Simulation summary

1. tetragonal Ti₃CuGa₂ (space group P4/mmm): DFT-r2SCAN volume dependence of the magnetic moment, ∂ln m/∂ln V 1.24, bulk modulus B 128 GPa
2. monoclinic double perovskite Sr₂NiTeO₆: r2SCAN+U magnitude of CQ(Ni) 1.70 MHz, highest Ni NQR frequency 0.857 MHz, EFG tensor eigenvalue Vzz for Te 0.51 ×10²¹ V/m², asymmetry parameter η of the Te EFG tensor 0.56
3. monoclinic SrMoSiO₅ (space group C2/c): r2SCAN+U hole eff. mass (c direction) 0.26 m0, mh* (⊥ bc plane) 47 m0
4. tetragonal HfZr₂Zn₃ (space group P4/mmm): DFT-r2SCAN rigidity modulus 53.7 GPa, modulus of elasticity 140 GPa, Poisson's ratio 0.30, theoretical density 8.52 g/cm^3, bulk modulus B 119 GPa, universal anisotropy 1.5
5. trigonal VMnCAs (space group P-3m1): DFT-r2SCAN magnitude of CQ(Mn) 10.2 MHz, highest Mn NQR frequency 2.97 MHz, EFG tensor eigenvalue Vzz for As -9.85 ×10²¹ V/m², asymmetry parameter η of the As EFG tensor 0.32, magnitude of CQ(As) 74.1 MHz, highest As NQR frequency 37.7 MHz
6. monoclinic La₂V₂N₃ (space group C2/m): DFT-r2SCAN nearest-neighbour V–N distance 1.99 Å, nearest-neighbour La–N distance 2.45 Å
7. tetragonal Ti₅MnIr₄ (space group P4/mmm): DFT-r2SCAN mean Ti Bader volume 9.0 Å3, mean Mn Bader volume 15.4 Å3, mean Ir Bader volume 21.0 Å3
8. BiAlSeCl4 (space group I-4): r2SCAN+rVV10 Bi 6s orbital occupancy per atom 1.9, occupied Bi 6s band centre relative to the VBM -9.40 eV, Bi 6p orbital occupancy per atom 2.1, Al 3p orbital occupancy per atom 1.5, Se 4p orbital occupancy per atom 4.4, occupied Se 4p band centre relative to the VBM -1.26 eV
9. La2CrGa6 (space group Fm-3m): DFT-r2SCAN g(EF) 0.38 per eV per atom
10. trigonal NiCrTeO₆ (space group P-31c): r2SCAN+U theoretical density 5.82 g/cm^3
11. Sr3ZrF10 (space group Cmcm): DFT-r2SCAN hole eff. mass (c direction) 7.4 m0, mh* (∥ b) 9.0 m0, a-axis hole effective mass 31 m0
12. monoclinic Ba₂PrNbO₆ (space group P2₁/c): DFT-r2SCAN mean Ba Bader volume 23.6 Å3, mean Pr Bader volume 16.6 Å3, mean Nb Bader volume 8.9 Å3, mean O Bader volume 14.6 Å3
13. K2MoBr4F2 (space group Fmmm): DFT-HSE06 largest absolute integrated magnetization in any Mo atomic sphere 1.01 μB
14. Sr3AuIn3Ge2 (space group P-62m): DFT-r2SCAN imaginary dielectric function ε2 (interband only) at 3 eV 14, imaginary dielectric function ε2 (interband only) at 5 eV 4.3
15. rhombohedral Sc₃TiTa₃N₈ (space group R-3m): DFT-r2SCAN magnitude of CQ(Ti) 6.44 MHz, highest Ti NQR frequency 1.38 MHz, EFG tensor eigenvalue Vzz for Ta 5.72 ×10²¹ V/m², asymmetry parameter η of the Ta EFG tensor 0.40, magnitude of CQ(Ta) 439 MHz, highest Ta NQR frequency 92.5 MHz
16. orthorhombic Ca₂Pt₈P (space group Amm2): DFT-r2SCAN Bader partial charge averaged over Ca sites 1.49 e, Bader partial charge averaged over Pt sites -0.41 e, Bader partial charge averaged over P sites 0.33 e